Q: What does r2SCAN+rVV10 with HSE06 band edges give for a Se-site vacancy in rocksalt barium selenide [Fm-3m, no. 225] (remark: further charges may be stable)?
A: The number of singly occupied orbitals in the +2 charge state is 0.00, the number of singly occupied orbitals in the +1 charge state is 1 and the number of singly occupied orbitals in the 0 charge state is 0.00.

Task: estimate the r2SCAN+rVV10 with HSE06 band edges result for N on Te's site in Au3NbTe4 [P-43m].
Answer: transition level ε(0/-) measured from the VBM 0.05 eV and transition level ε(0/-) measured down from the CBM 1.52 eV